DFT results

Calculations on one H2 molecule in a-Zr2Al2O7 (single-cell bottleneck, center-to-nearest-atom distance 1.78 Å in the pristine glass, closest approach 1.82 Å between H and O) with r²SCAN+rVV10 (remark: a learned potential made the glass; for the intact gas, which may also react with the glass; the gas only turns or shifts at the saddle) yield a hopping distance for the barrier crossing of 0.4 Å, a maximum net displacement of a glass atom in the jump over the barrier of 0.9 Å, an E_TS − E(shallower site) for that single hop at coarser settings of 0.11 eV and a hopping barrier for that one jump from its deeper minimum, using coarser settings of 0.13 eV.

Calculations on one He atom in a-As2Se3 (single-cell bottleneck, center-to-nearest-atom distance 2.08 Å in the pristine glass, closest approach 2.61 Å between He and Se) with r²SCAN+rVV10 (remark: a learned potential made the glass; a lower path may be missing) yield a hopping distance for the barrier crossing of 4.4 Å, a maximum net displacement of a glass atom in the jump over the barrier of 0.4 Å, an E_TS − E(shallower site) for that single hop at coarser settings of 0.22 eV and a hopping barrier for that one jump from its deeper minimum, using coarser settings of 0.27 eV.

With r²SCAN+rVV10, we obtain for one H2 molecule in SiN:H (Si-rich, amorphous, H content 13 at.%, model Si52N56H16) (at one cell's bottleneck, in a ring of 6 Si and 4 N atoms, centred 1.81 Å from the nearest atom of the undisturbed glass, closest contact H to N 1.81 Å) (remark: the glass is a bond-switching model) a hopping distance for the barrier crossing of 6.3 Å, a maximum net displacement of a glass atom in the jump over the barrier of 0.2 Å, an E_TS − E(shallower site) for that single hop at coarser settings of 0.64 eV and a hopping barrier for that one jump from its deeper minimum, using coarser settings of 0.84 eV.

With r²SCAN+rVV10, we obtain for one Ne atom in amorphous HfAl2O5 (at one cell's bottleneck, in a ring of 3 Al, 1 Hf and 4 O atoms, centred 2.01 Å from the nearest atom of the undisturbed glass, closest contact Ne to O 2.18 Å) (remark: a learned potential made the glass; bonds of the glass change) a hopping distance for the barrier crossing of 4.6 Å, a maximum net displacement of a glass atom in the jump over the barrier of 0.7 Å, an E_TS − E(shallower site) for that single hop at coarser settings of 1.70 eV and a hopping barrier for that one jump from its deeper minimum, using coarser settings of 1.74 eV.

With r²SCAN+rVV10, we obtain for one He atom in a-In2O3 (at one cell's bottleneck, in a ring of 3 In and 3 O atoms, centred 1.84 Å from the nearest atom of the undisturbed glass, closest contact He to O 1.99 Å) (remark: a learned potential made the glass; bonds of the glass change) a hopping distance for the barrier crossing of 3.7 Å, a maximum net displacement of a glass atom in the jump over the barrier of 0.2 Å, an E_TS − E(shallower site) for that single hop at coarser settings of 1.09 eV and a hopping barrier for that one jump from its deeper minimum, using coarser settings of 1.43 eV.

With r²SCAN+rVV10, we obtain for one He atom in a-MgAl2O4 (at one cell's bottleneck, in a ring of 3 Al, 1 Mg and 4 O atoms, centred 1.79 Å from the nearest atom of the undisturbed glass, closest contact He to Al 1.87 Å) (remark: a learned potential made the glass) a hopping distance for the barrier crossing of 5.4 Å, a maximum net displacement of a glass atom in the jump over the barrier of 0.2 Å, an E_TS − E(shallower site) for that single hop at coarser settings of 0.71 eV and a hopping barrier for that one jump from its deeper minimum, using coarser settings of 1.68 eV.

With r²SCAN+rVV10, we obtain for one NH3 molecule in amorphous Si40O70 cell representing SiOₓ at x = 1.75 (at one cell's bottleneck, in a ring of 10 Si and 9 O atoms, centred 1.86 Å from the nearest atom of the undisturbed glass, closest contact H to O 2.09 Å) (remark: the glass is a bond-switching model; a lower path may be missing) a hopping distance for the barrier crossing of 2.1 Å, a maximum net displacement of a glass atom in the jump over the barrier of 0.7 Å, an E_TS − E(shallower site) for that single hop at coarser settings of 0.07 eV and a hopping barrier for that one jump from its deeper minimum, using coarser settings of 0.84 eV.